Calculated properties

We ran transition-state theory on rev-vdW-DF2//r2SCAN+rVV10 on the reaction GeH3CH3(g) → GeH2CH3* + H* (dissociative adsorption) at neighbouring atoms of two dimers in one row (bare Ge and bare Ge) on clean Ge(001) 2×1 (surface supercell of 2.56 nm²) (remark: r2SCAN+rVV10 missed its lab check on barriers) and found that its log10 of the reaction rate per free site in s⁻¹ from the gas at 1 Torr and 300 °C is -0.2, its log10 of the reaction rate per free site in s⁻¹ from the gas at 1 Torr and 400 °C is 0.1, its log10 of the reaction rate per free site in s⁻¹ from the gas at 1 Torr and 500 °C is 0.4, its log₁₀ of the first-order rate constant for reaction from the adsorbed state, in s⁻¹, at 300 °C is 7.1, its log₁₀ of the first-order rate constant for reaction from the adsorbed state, in s⁻¹, at 400 °C is 7.9 and its log₁₀ of the first-order rate constant for reaction from the adsorbed state, in s⁻¹, at 500 °C is 8.5.
We ran transition-state theory on HSE06-D3(BJ)//r2SCAN+rVV10 with a ωB97M-V cluster correction on the etch step (*O)SiF3 + CF2(g) → SiF3-CF2-*O (CF2 inserting into the Si-O back bond; once the site has reacted with 2 HF) on amorphous SiO₂ with an areal fluorine density of 4.1 atoms/nm² (initial bond lengths at the reacting Si: Si–F 1.56, 1.57 and 1.57, Si–O 1.60 Å, cleaved bond 1.60 Å, 1.45 nm² supercell) (remark: r2SCAN+rVV10 missed its lab check on barriers; one patch of a glass that a learned potential made; one site of one small amorphous model; the surface is metastable, as it has a lower form) and found that its log10 of the reaction rate per free site in s⁻¹ from the gas phase at 1 Torr and 25 °C is -17.0, its log10 of the reaction rate per free site in s⁻¹ from the gas phase at 1 Torr and 250 °C is -9.8, its log10 of the reaction rate per free site in s⁻¹ from the gas phase at 1 Torr and 600 °C is -5.9, its base-10 logarithm of the first-order rate constant in s⁻¹ for reaction of the adsorbed reactant at 25 °C is -10.3 and its base-10 logarithm of the first-order rate constant in s⁻¹ for reaction of the adsorbed reactant at 250 °C is -2.0.